Compound & Space group & System & Functional & Remark & Result & experiment \\
\hline
trigonal Al5Pt & P-3m1 & same cell size and shape as NiAl5 & PET-OMat-S (machine-learned potential) & - & lowest optical phonon at the zone centre (negative if imaginary) 66.62 cm⁻¹ & - \\
Ta4Cr & I4/m & - & HSEsol & - & calculated band gap 0.00 eV & - \\
CuAuSn & R-3m & - & r2SCAN+SOC & - & calculated band gap 0.00 eV & - \\
hexagonal AsC2Zr3 & P63/mmc & - & r2SCAN+D3(BJ) & - & formation energy -1.18 eV/atom & - \\
tetragonal N2TiW & I41/amd & - & HSE06 & - & density of states within about 0.2 eV of the Fermi level 0.430 states/eV per atom & - \\
Ba2SrNP & P4/mmm & - & LDA & without LO-TO splitting & highest zone-center phonon 215 cm-1 & - \\
Sr3VPO8 & R3m & - & HSE06+BSE & - & binding energy of the lowest direct exciton 2.066 eV; energy of the lowest bright exciton 4.142 eV; refractive index at 589 nm with excitons 1.883 & - \\
HgB2C8N8 & P-3m1 & +3% biaxial strain in the (0001) plane & PET-MAD-S 1.6+D3(BJ) (machine-learned potential) & - & volume 17.5 Å³/atom & - \\
cubic GeMo & Pm-3m & same cell size and shape as MoSi & MS2 & - & density of states within about 0.2 eV of the Fermi level 1.141 states/eV per atom & - \\
LiNbO3-type ZnGeO3 & R3c & - & PBEsol & - & calculated band gap 1.66 eV & - \\
Ti2MoAu & P4/mmm & - & PET-MAD-S 1.6 (machine-learned potential) & - & elastic constant C44 67.48 GPa; Poisson's ratio (Hill average) 0.308; longitudinal speed of sound in a polycrystal 4.907 km/s; transverse speed of sound in a polycrystal 2.586 km/s; elastic Debye temperature 340.1 K & - \\
cubic GaNY3 & Pm-3m & - & PBEsol & - & volume 20.7 Å³/atom & - \\
rhombohedral AuCaPdZn & R3m & same cell size and shape as CaPdCuZn & SOGGA & - & density of states within about 0.2 eV of the Fermi level 0.357 states/eV per atom; mean Fermi velocity 7.719 10⁵ m/s & - \\
orthorhombic HfNi4ScSi4 & Cmmm & - & PBEsol & - & longitudinal speed of sound in a polycrystal 6.217 km/s; transverse speed of sound in a polycrystal 3.255 km/s; elastic Debye temperature 456.6 K & - \\
orthorhombic InS & Pnnm & under biaxial strain of +1% in the (100) plane & optB88-vdW & - & calculated band gap 0.69 eV & unstrained InS (orthorhombic, Pnnm): band gap 1.9 eV \\
rhombohedral SSeW & R3m & under biaxial strain of +1.5% in the (0001) plane & r2SCAN+D3(BJ) & - & strain normal to the (0001) plane -0.772 % & - \\
rhombohedral CaNi4O8 & R-3m & - & rev-vdW-DF2+U & - & largest spin moment on one atom 1.729 μB & - \\
tetragonal Al2GaIn2P5 & I-4m2 & - & PBEsol & doubtful & electron effective mass 0.26 m_e & - \\
tetragonal Ag2BaGe2 & I4/mmm & - & LDA+SOC & - & calculated band gap 0.00 eV & - \\
monoclinic S4SiSr2 & P21/m & - & vdW-DF2 & - & volume 26.4 Å³/atom & - \\
SbSeBr & Cmc21 & - & rVV10 & - & highest zone-centre vibration of the computed cell 204.9 cm⁻¹ & - \\
trigonal F6LiRu & P312 & under biaxial strain of +1.2% in the (0001) plane & DD-RSH-CAM & - & largest spin moment on one atom 2.109 μB & - \\
tetragonal AsO8VY2 & I-4m2 & - & PBEsol & - & formation energy -2.77 eV/atom & - \\
orthorhombic Al9HfNbTa & Fmm2 & - & PBEsol & - & resistivity at 300 K 23.2 μΩ cm & - \\